Within r2SCAN on r2SCAN+rVV10 geometries, a free-standing (001) film of 6 cation layers cut from polar orthorhombic (Pca21) ZrO2 (polar axis c, with 1 NH3 taken up on each face per 27 Å² cell, faces named by its polarization as cut) (remark: not checked against measurements; the film left that phase as it relaxed, and what it became depends on the search; sensitive to the arrangement of H) is found to have a difference in vacuum energy level, positively poled face minus negatively poled face of 0.00 eV.
Within LDA on r2SCAN+rVV10 geometries, a free-standing (011) film of 8 cation layers cut from polar orthorhombic (Pca21) Hf0.5Zr0.5O2 (polar axis c, Hf and Zr in alternate planes, with 1 HCl taken up on each face per 37 Å² cell) (remark: not checked against measurements; it may have no barrier to the lower form; sensitive to the arrangement of H; only metastable) is found to have a difference in vacuum energy level, positively poled face minus negatively poled face of -2.45 eV.
Within r2SCAN on r2SCAN+rVV10 geometries, a slab model of the orthorhombic Pca21 HfO2 (011) surface (free-standing, 8 cation layers) (polar axis [001], HF-covered surfaces (1 HF/37 Å² each)) (remark: not checked against measurements; it may have no barrier to the lower form; sensitive to the arrangement of H; only metastable) is found to have a difference in vacuum energy level, positively poled face minus negatively poled face of -2.26 eV.